## Na2AlFeO4 (space group P2/m)
PBEsol+DMFT results
largest persistent d-electron local moment in the paramagnet: 4.713 μB
instantaneous d-shell moment (maximum over sites): 4.738 μB

## Na2Li2RhO4 (space group C2/m)
PET-OMat-S (machine-learned potential) results
Voigt–Reuss–Hill shear modulus: 48.71 GPa
Hill Young's modulus EH: 119.2 GPa
Voigt-Reuss-Hill Poisson ratio ν_VRH: 0.223
longitudinal sound speed in the polycrystalline material: 6.106 km s⁻¹
S-wave velocity of the polycrystalline material: 3.646 km s⁻¹
Debye temperature from elastic wave velocities: 533.5 K

## Mg2AgAlTe4 (space group I-42m), -0.5% (100) biaxial strain
PET-OMAD-S (machine-learned potential) results
ΔE vs. the undeformed cell: 0.185 meV per atom
mean biaxial stress (tension positive): -0.202 GPa

## Cr2CdC (space group R3m)
HISS results
remark: doubtful: the cell isn't fully relaxed
N(E) within ~0.2 eV of EF: 0.264 states/eV per atom
spin polarisation of the electronic states near the Fermi level: -31.54 %
highest spin magnetic moment among all atomic sites: 3.132 μB